DFT results

DFT-r2SCAN gives Al at the Σ19(331)[1-10] STGB in fcc Cu (substitutional at a Cu site 0.9 Å from the GB plane, one solute per 1.11 nm²) (remark: this method missed its lab check) a segregation energy ΔE_seg from a bulk Cu substitutional site (negative if bound) of 0.01 eV.